Hf2ZrNiPd3As4 (space group Pm) by DFT (r2SCAN) -> field gradient Vzz (Zr) -2.60 ×10²¹ V/m², field gradient's asymmetry (Zr) 0.22, quadrupole coupling size (Zr) 11.1 MHz, highest NQR line (Zr) 3.29 MHz, field gradient Vzz (Ni) -1.21 ×10²¹ V/m², field gradient's asymmetry (Ni) 0.46
YScCr₂Si₂C (space group #8) by DFT (r2SCAN) -> plasma frequency 1.90 eV, rms Fermi velocity 2.44 ×10⁵ m/s, resistivity times mean free path 35.1 ×10⁻¹⁶ Ω m², lowest plasma frequency 1.22 eV, highest plasma frequency 2.52 eV, resistivity times mean free path along best axis 20.2 ×10⁻¹⁶ Ω m²